formula & symmetry & case & method & electronic DOS in a window of about ±0.4 eV centered on the Fermi energy [states/eV per atom] \\
\hline
Ta2F & Fmmm & - & r2SCAN+rVV10 & 0.621 \\
elemental gallium & Cmce & neutral boron interstitial, supercell of 32 atoms & optB88-vdW & 0.316 \\